First-principles data

Compound, Symmetry, Theory, Result
CaCo2Ge2, "P4/nmm, tetragonal", r2SCAN, nearest neighbours (Co–Ge) 2.37 Å; nearest neighbours (Ca–Ge) 3.11 Å
LaMgZnIn, F-43m, r2SCAN, nearest neighbours (La–In) 3.17 Å; nearest neighbours (Mg–Zn) 3.17 Å
AcZnAl3, I4mm, r2SCAN, nearest neighbours (Zn–Al) 2.56 Å; nearest neighbours (Ac–Al) 3.37 Å
MgNi2WO6, "R3, rhombohedral", r2SCAN+U, nearest neighbours (W–O) 1.87 Å; nearest neighbours (Mg–O) 2.01 Å; nearest neighbours (Ni–O) 2.01 Å
Ca2Pt2Sn, "Immm, orthorhombic", r2SCAN, nearest neighbours (Pt–Pt) 2.68 Å; nearest neighbours (Pt–Sn) 2.70 Å; nearest neighbours (Ca–Pt) 3.07 Å
Cs2LaPuS4, P2/m, r2SCAN+rVV10, nearest neighbours (Pu–S) 2.83 Å; nearest neighbours (La–S) 2.90 Å; nearest neighbours (Cs–S) 3.48 Å
In7IrTaO8, F-43m, r2SCAN, nearest neighbours (Ta–O) 1.85 Å; nearest neighbours (In–O) 2.21 Å; nearest neighbours (In–Ir) 2.61 Å
BaMg2InSn, P4/nmm, r2SCAN, nearest neighbours (Mg–Sn) 2.86 Å; nearest neighbours (Mg–In) 2.97 Å; nearest neighbours (Ba–Sn) 3.68 Å
NaLaP4O12, "P21/c, monoclinic", r2SCAN, nearest neighbours (P–O) 1.49 Å; nearest neighbours (Na–O) 2.37 Å; nearest neighbours (La–O) 2.44 Å
K3AsBr6, "P21/c, monoclinic", r2SCAN+rVV10, nearest neighbours (As–Br) 2.65 Å; nearest neighbours (K–Br) 3.15 Å
LaMnN3, "C2/m, monoclinic", r2SCAN, nearest neighbours (N–N) 1.25 Å; nearest neighbours (Mn–N) 1.87 Å; nearest neighbours (La–N) 2.51 Å
Rb2AgMg2F7, I4/mmm, r2SCAN, nearest neighbours (Mg–F) 1.94 Å; nearest neighbours (Ag–F) 2.77 Å; nearest neighbours (Rb–F) 2.82 Å
Mg2NiCu, "Fm-3m, cubic", r2SCAN, nearest neighbours (Mg–Cu) 2.66 Å; nearest neighbours (Mg–Ni) 2.66 Å
Rb6O(AsO4)Cl, "F-43m, cubic", r2SCAN+rVV10, nearest neighbours (As–O) 1.70 Å; nearest neighbours (Rb–O) 2.66 Å; nearest neighbours (Rb–Cl) 3.91 Å
Ca2ScPd5Zn2, P4/mbm, r2SCAN, nearest neighbours (Pd–Zn) 2.51 Å; nearest neighbours (Sc–Pd) 2.81 Å; nearest neighbours (Ca–Zn) 2.84 Å
BaIrPdAs2, "I-4m2, tetragonal", r2SCAN, nearest neighbours (Ir–As) 2.48 Å; nearest neighbours (Pd–As) 2.48 Å; nearest neighbours (Ba–As) 3.48 Å
SbP2O7, "Pna21, orthorhombic", r2SCAN, nearest neighbours (P–O) 1.47 Å; nearest neighbours (Sb–O) 1.94 Å
La4Au3Ge, "Pmm2, orthorhombic", r2SCAN, nearest neighbours (Au–Ge) 3.03 Å; nearest neighbours (Au–Au) 3.04 Å; nearest neighbours (La–Ge) 3.13 Å; nearest neighbours (La–Au) 3.17 Å
MnCo5, "P4/mmm, tetragonal", r2SCAN, nearest neighbours (Co–Co) 2.42 Å; nearest neighbours (Mn–Co) 2.51 Å
KSn2I8, "C2/m, monoclinic", r2SCAN+rVV10, nearest neighbours (Sn–I) 2.76 Å; nearest neighbours (K–I) 3.52 Å
Tm6WO12, "R-3, rhombohedral", r2SCAN, nearest neighbours (W–O) 1.93 Å; nearest neighbours (Tm–O) 2.15 Å
strontium manganite (SrMnO3), "P63mc, hexagonal", r2SCAN+U, nearest neighbours (Mn–O) 1.89 Å; nearest neighbours (Sr–O) 2.62 Å
Hf2GaC, "R3m, rhombohedral", r2SCAN, nearest neighbours (Hf–C) 2.24 Å; nearest neighbours (Hf–Ga) 2.95 Å
Rb2CeSnS4, "P2/m, monoclinic", r2SCAN+rVV10, nearest neighbours (Ce–S) 2.71 Å; nearest neighbours (Sn–S) 2.87 Å; nearest neighbours (Rb–S) 3.27 Å
BaMn(PO4)2, "C2/m, monoclinic", r2SCAN+U, nearest neighbours (P–O) 1.51 Å; nearest neighbours (Mn–O) 1.85 Å; nearest neighbours (Ba–O) 2.77 Å
Ba3La2MoO9, P-3m1, r2SCAN, nearest neighbours (Mo–O) 1.92 Å; nearest neighbours (La–O) 2.30 Å; nearest neighbours (Ba–O) 2.88 Å
C14H20Br2O2, "P21/c, monoclinic", r2SCAN+rVV10, nearest neighbours (C–H) 1.08 Å; nearest neighbours (C–O) 1.35 Å; nearest neighbours (C–C) 1.39 Å; nearest neighbours (C–Br) 1.89 Å
Ac2NTeF, "I-4m2, tetragonal", r2SCAN+rVV10, nearest neighbours (Ac–F) 2.51 Å; nearest neighbours (Ac–N) 2.51 Å; nearest neighbours (Ac–Te) 3.66 Å
Y4Rh12Si, "Im-3m, cubic", r2SCAN, nearest neighbours (Rh–Si) 2.30 Å; nearest neighbours (Rh–Rh) 2.73 Å; nearest neighbours (Y–Rh) 2.90 Å
Ru2TiAl, "P4/mmm, tetragonal", r2SCAN, nearest neighbours (Ru–Al) 2.62 Å; nearest neighbours (Ru–Ti) 2.62 Å
C16H28N10NiO10, "P-1, triclinic", r2SCAN+rVV10, nearest neighbours (O–H) 0.97 Å; nearest neighbours (C–H) 1.08 Å; nearest neighbours (C–O) 1.25 Å; nearest neighbours (N–N) 1.31 Å; nearest neighbours (C–N) 1.33 Å; nearest neighbours (Ni–O) 2.06 Å
Ba4SrLa3Te8, R-3m, r2SCAN+rVV10, nearest neighbours (La–Te) 3.27 Å; nearest neighbours (Sr–Te) 3.30 Å; nearest neighbours (Ba–Te) 3.43 Å